CrNb5 [Cmmm], biaxially strained by -1.2% in the (010) plane by DFT (r2SCAN) → minimum optical phonon frequency ω_min at the Γ point (imaginary modes negative) 121.3 cm⁻¹